Computed values

| Crystal | Symmetry | System | Method | Result |
|---|---|---|---|---|
| Y2SiTe | I41/amd | with the lattice vectors of Y2SiSe | SCAN+rVV10 | electronic density of states near the Fermi level (within about 0.2 eV) 0.161 states/eV per atom |
| TaRuCu4 | F-43m | - | AM05 | electronic density of states near the Fermi level (within about 0.2 eV) 0.627 states/eV per atom |
| Pt2CuZn | Cmmm | - | rSCAN | electronic density of states near the Fermi level (within about 0.2 eV) 0.359 states/eV per atom; mean magnitude of the group velocity on the Fermi surface 7.146 10⁵ m/s |
| CoPt8 | I4/mmm | - | PBEsol+SOC | electronic density of states near the Fermi level (within about 0.2 eV) 1.417 states/eV per atom; largest local magnetic moment (spin contribution) 2.049 μ_B; magnitude of the largest atomic orbital magnetic moment 0.048 μ_B |